DFT results

ZrMn₂ Laves phase, +0.75% strain applied along the [112̄0] axis; PBEsol; average strain perpendicular to the loading direction -0.309 %